First-principles data

When monoclinic Al₁₀AsGa₂P₇Sb₄ [Cm, no. 8] is calculated with HSE06 hybrid DFT (remark: doubtful: it includes the strain energy of another functional's geometry), the E_mix (ref. GaAl₅As₄Sb₂ and GaAl₅P₄Sb₂, both P3m1) is 2.589 meV/atom.